Simulation summary

Crystal; Space group; System; Method; Result; experimental value
3R-MoSe2; -; -; r2SCAN+D3(BJ); conduction-band effective mass 0.61 m₀; MoSe2 (P63/mmc): electron mass 0.8 m_e (monolayer)
tetragonal LaScOTe2; P4/nmm, no. 129; -; MACE-MPA-0 (machine-learned potential); lowest ω_opt(Γ) (< 0 if imaginary) 31.15 cm⁻¹; -
monoclinic Ta2Pd4Au3; C2/m, no. 12; -; PET-OMat-S (machine-learned potential); incompressibility 188 GPa; -
hexagonal TiIrGa; P63/mmc, no. 194; -; PBEsol; volume 14 Å³ per atom; -
spinel CoFe2O4; Fd-3m; -; rigid-ion Morse (force field); volume 10 Å³ per atom; -
tetragonal Rb2CaCl2Br2; I4/mmm, no. 139; -; PBEsol; lowest ω_opt(Γ) (< 0 if imaginary) 33.81 cm⁻¹; -
tetragonal UPt2Ge2; I4/mmm, no. 139; -; PBEsol+SOC; net magnetization 0.0 μB/atom; -
monoclinic VSn2TaTe7Se; Pm, no. 6; at a pressure of 4 GPa; r2SCAN-L; near-Fermi-level density of states (DOS, window half-width ≈ 0.4 eV) 0.499 states/eV per atom; -